Simulation summary

HSE06 on r2SCAN geometries predicts that 1.85 at.% In-substituted Ge (Fd-3m, impurity density 8.1×10²⁰ cm⁻³) (non-SOC calculation, ordered array of neutral impurities, host at its undoped r2SCAN lattice constants, conduction band edge defined at L) (remark: not checked against measurements) has an energy difference between the valence band edge and the Fermi level (Ev − EF) of 0.363 eV and an energy difference between the conduction band edge and the Fermi level (Ec − EF) of 0.978 eV.
r²SCAN predicts that the F-43m SiGe host with aluminum incorporated at 1.56% of the silicon lattice positions (3.7×10²⁰ cm⁻³) (ordered alloy, periodically repeated neutral dopants, lattice constants fixed at the undoped r2SCAN values, no SOC) (remark: not checked against measurements) has a Fermi level depth below the valence band maximum (undoped host, rigid-band approximation, same hole concentration) of 0.190 eV and a Fermi-level density of states N(EF) for the same number of holes in rigid host bands of 3e+21 per eV per cm³.
TASK on r2SCAN+rVV10 geometries predicts that hexagonal 2H-MoSe₂ (P63/mmc) with Se sites 1.56% occupied by As (5.0×10²⁰ dopants/cm³) (neutral dopants periodically arranged in the layered bulk, cell fixed to the undoped r2SCAN+rVV10 one, spin-orbit interaction omitted) (remark: not checked against measurements; the sampled k-points may miss some valleys) has an energy difference between the valence band edge and the Fermi level (Ev − EF) of 0.218 eV and an energy difference between the conduction band edge and the Fermi level (Ec − EF) of 1.395 eV.
LAK on r2SCAN geometries gives InP (F-43m) with Mg on 1.56% of the In sites (3.1×10²⁰ cm⁻³) (periodic array of neutral dopants, at the undoped r2SCAN+rVV10 lattice, no spin-orbit coupling) (remark: not checked against measurements) a Fermi level depth below the valence band maximum (undoped host, rigid-band approximation, same hole concentration) of 0.106 eV and a Fermi-level density of states N(EF) for the same number of holes in rigid host bands of 4.4e+21 per eV per cm³.
r²SCAN predicts that InP (space group F-43m) doped with Be to 1.2×10²¹ cm⁻³ (6.25% substitution of In) (periodic doping, neutral charge state, lattice vectors held at pristine r2SCAN+rVV10 values, SOC off) (remark: not checked against measurements) has an energy difference between the valence band edge and the Fermi level (Ev − EF) of 0.261 eV and an energy difference between the conduction band edge and the Fermi level (Ec − EF) of 1.363 eV.
TASK on r2SCAN+rVV10 geometries gives hexagonal 2H-MoSe₂ (P63/mmc) with Se sites 2.08% occupied by P (6.7×10²⁰ dopants/cm³) (neutral dopants periodically arranged in the layered bulk, cell fixed to the undoped r2SCAN+rVV10 one, spin-orbit interaction omitted) (remark: not checked against measurements; the sampled k-points may miss some valleys) a depth of the Fermi level below the VBM (pristine host, same hole density, compensating jellium) of 0.304 eV.
TASK on r2SCAN geometries gives InAs (space group F-43m) doped with C to 1.1×10²¹ cm⁻³ (6.25% substitution of As) (periodic doping, neutral charge state, lattice vectors held at pristine r2SCAN+rVV10 values, SOC off) (remark: not checked against measurements) a depth of the Fermi level below the VBM (pristine host, same hole density, compensating jellium) of 0.290 eV.
r²SCAN predicts that SiGe (F-43m) with Al on 1.56% of the Ge sites (3.7×10²⁰ cm⁻³) (ordered alloy, periodic array of neutral dopants, at the undoped r2SCAN lattice, no spin-orbit coupling) (remark: not checked against measurements) has a Fermi level depth below the valence band maximum (undoped host, rigid-band approximation, same hole concentration) of 0.190 eV and a Fermi-level density of states N(EF) for the same number of holes in rigid host bands of 3e+21 per eV per cm³.
TASK on r2SCAN geometries gives the F-43m InAs host with beryllium incorporated at 1.56% of the indium lattice positions (2.8×10²⁰ cm⁻³) (periodic doping, neutral charge state, lattice vectors held at pristine r2SCAN+rVV10 values, SOC off) (remark: not checked against measurements) an energy difference between the valence band edge and the Fermi level (Ev − EF) of 0.116 eV and an energy difference between the conduction band edge and the Fermi level (Ec − EF) of 0.786 eV.